Calculated properties

TM run on FeCo2PdN [P4/mmm] finished: magnetization M = 1.26 μB per atom
HSE run on tetragonal Mg₂TaTi [#123] finished: magnetization M = 0.44 μB per atom
vdW-DF3-opt2 run on AuMg3Zn2 [Amm2] finished: DOS within ~0.2 eV of EF = 0.257 states/eV per atom
HSE run on YPb2SbO6 [C2/m], +1.5% shear strain between [001] and [010] finished: calculated minimum direct energy gap = 3.520 eV, E_strain = 0.677 meV atom⁻¹, shear stress = 1.014 GPa
PET-OMAD-S (machine-learned potential) run on RbTlGe2Cl6 [R3] finished: E_f = -1.13 eV per atom
PET-OMat-S (machine-learned potential) run on tetragonal TiZr₄HfN₆ [#99] finished: lowest zone-centre optic mode frequency (negative when imaginary) = 79.29 cm-1
GGA-PBEsol run on orthorhombic NiPtIrHf [#47] finished: lowest zone-centre optic mode frequency (negative when imaginary) = 120.0 cm-1
optB86b-vdW run on cubic AlPt₇ [#225] finished: bulk modulus = 253 GPa
PET-OMAD-S (machine-learned potential) run on tetragonal Ga₄Ti₂Lu [#139], ε_[001] = +3.6%, uniaxial (remark: without LO-TO splitting) finished: highest-frequency Γ mode without LO–TO splitting = 281 cm-1
PBEsol+DMFT run on TaW5Ti2 [I4/mmm] finished: largest long-lived d-shell local moment in the paramagnetic state = 0.128 μB, maximum instantaneous local moment of a d shell = 1.591 μB, mass enhancement m*/m = 1.045
SevenNet-0 (machine-learned potential) run on SrAg2Ga [R-3m], -0.8% uniaxial strain along [1-100] finished: cell volume per atom = 25.0 Å³/atom
vdW-DF3-opt1 run on tetragonal LaTeF [#129] (remark: doubtful: it includes the strain energy of another functional's geometry) finished: relative energy vs. the P63/mmc polymorph = 26.79 meV atom⁻¹
GGA-PBEsol run on tetragonal HgIrCu₂ [#123] finished: C13 = 167.8 GPa, C33 = 206.1 GPa, C44 = 98.19 GPa, VRH Poisson's ratio = 0.349, aggregate compressional wave velocity VP = 4.226 km/s, isotropic aggregate VS = 2.035 km/s
HSE12s run on tetragonal PbSrP [#129] finished: bulk modulus = 42 GPa
SevenNet-l3i5+D3(BJ) (machine-learned potential) run on Hf2PtSe3STe2 [Cm], +3% biaxial strain in the (001) plane finished: lowest zone-centre optic mode frequency (negative when imaginary) = 38.57 cm-1
r²SCAN run on rhombohedral Ga₃InP₃As [#160], biaxially strained by -1.5% in the (0001) plane, cell otherwise fixed finished: lowest zone-centre optic mode frequency (negative when imaginary) = 44.30 cm-1